DFT results

CuAu-I ordered In0.5Ga0.5As, vacancy–H complex (v_Ga–H_i), q = -2, mostly random alloy modeled by alternating In/Ga (001) layers | DFT-r2SCAN (remark: such values missed their lab check, which had only other elements; one k-point can split like atoms by about 0.3 eV) | initial-state Ga 2p binding-energy shift from the perfect crystal (one atom 3.7 Å from the defect's centre): -0.40 eV | initial-state In 3d binding-energy shift from the perfect crystal (mean over 2 atoms 3.7 Å from the defect's centre): -0.31 eV | initial-state In 3d binding-energy shift from the perfect crystal (mean over 2 atoms 4.0 Å from the defect's centre): -0.51 eV | initial-state Ga 2p binding-energy shift from the perfect crystal (mean over 2 atoms 4.2 Å from the defect's centre): -0.62 eV | initial-state In 3d binding-energy shift from the perfect crystal (mean over 2 atoms 4.2 Å from the defect's centre): -0.53 eV | initial-state In 3d binding-energy shift from the perfect crystal (mean over 2 atoms 4.6 Å from the defect's centre): -0.53 eV